Calculated properties

InGa$_{2}$BAs$_{4}$ in #156 by r²SCAN -> formation energy -0.13 eV per atom